Calculated properties

With optB86b-vdW, we obtain for a bilayer of α-In2Se3-type Ga2Se3 (fourfold side down) on α-In2Se3-type Ga2Se3 (fourfold side up) in AcBbA CbBaC stacking (sites lettered from the bottom, anions in capitals) (remark: not checked against measurements; sensitive to the choice of valence shells) an energy relative to AcBbA BaAcB stacking of -6.19 meV per unit cell and an interlayer distance between facing atomic planes of 3.173 Å.
With DFT (LDA), we obtain for a bilayer of α-In2Se3-type Ga2S3 (fourfold side down) on α-In2Se3-type Ga2S3 (fourfold side up) in AcBbA CbBaC stacking (sites lettered from the bottom, anions in capitals) (remark: not checked against measurements) an energy relative to AcBbA BaAcB stacking of -0.08 meV per unit cell, an interlayer distance between facing atomic planes of 2.998 Å, an in-plane rigid-layer mode frequency of 16.7 cm⁻¹ and a layer-breathing mode (LBM) frequency for rigid layers of 26.9 cm⁻¹.
Calculations on a bilayer of α-In2Se3-type In2S3 (fourfold side down) on α-In2Se3-type In2S3 (fourfold side up) midway between AcBbA BaAcB and AcBbA CbBaC stacking (sites lettered from the bottom, anions in capitals) with r2SCAN+rVV10 (remark: not checked against measurements; a layer's own planes slip at some shifts, so it may keep its form only by symmetry) yield an energy relative to AcBbA BaAcB stacking of 22.22 meV per unit cell and an interlayer distance between facing atomic planes of 3.169 Å.